First-principles data

Calculations on a free-standing HfO2 slab (parent phase: polar orthorhombic Pca21, orientation: (111), cation layers: 5) (polar axis c, at -1.5% biaxial strain, with 1 × (OH⁻ added on the positive face and H⁺ added on the negative face) per 44 Å² cell) with r2SCAN+rVV10 (remark: not checked against measurements) yield a mean bond length of O bound to 2 cations (at the polarization's negative face) of 1.99 Å, a mean Bader charge of O bound to 2 cations (at the polarization's negative face) of -1.27 e, a mean bond length of O bound to 3 cations (at the polarization's negative face) of 2.12 Å, a mean Bader charge of O bound to 3 cations (at the polarization's negative face) of -1.33 e, a mean bond length of O bound to 4 cations (at the polarization's negative face) of 2.16 Å and a mean Bader charge of O bound to 4 cations (at the polarization's negative face) of -1.33 e.
With r2SCAN+rVV10, we obtain for an unsupported 8-cation-layer ZrO2 (011) slab cleaved from the monoclinic P21/c phase (at -1.5% biaxial strain, bare) (remark: not checked against measurements) a mean bond length of O bound to 2 cations (at the surface) of 2.00 Å, a mean Bader charge of O bound to 2 cations (at the surface) of -1.25 e, a mean bond length of O bound to 3 cations (at the surface) of 2.13 Å and a mean Bader charge of O bound to 3 cations (at the surface) of -1.33 e.
Calculations on a free-standing SnO2(001) thin film (rutile, P42/mnm, 11 cation layers) (bare) with r2SCAN+rVV10 (remark: not checked against measurements) yield a mean bond length of O bound to 2 cations (at the surface) of 2.04 Å and a mean Bader charge of O bound to 2 cations (at the surface) of -1.17 e.
With r2SCAN+rVV10, we obtain for a nonpolar o-phase (Pbcn) Hf0.5Zr0.5O2 (101) film with 12 layers of metal ions and vacuum on both sides (indexed on a 4.9 × 5.7 × 5.2 Å cell, Hf and Zr in alternate planes, bare) (remark: not checked against measurements) a mean bond length of O bound to 2 cations (at the face with the lower vacuum level) of 2.02 Å, a mean Bader charge of O bound to 2 cations (at the face with the lower vacuum level) of -1.26 e, a mean bond length of O bound to 3 cations (at the face with the lower vacuum level) of 2.13 Å and a mean Bader charge of O bound to 3 cations (at the face with the lower vacuum level) of -1.32 e.
With r2SCAN+rVV10, we obtain for a free-standing (110) film of 4 cation layers cut from rutile (P42/mnm) TiO2 (at -2% biaxial strain, bare) (remark: not checked against measurements) a mean bond length of O bound to 2 cations (at the surface) of 1.81 Å, a mean Bader charge of O bound to 2 cations (at the surface) of -1.02 e, a mean bond length of O bound to 3 cations (at the surface) of 1.94 Å and a mean Bader charge of O bound to 3 cations (at the surface) of -1.20 e.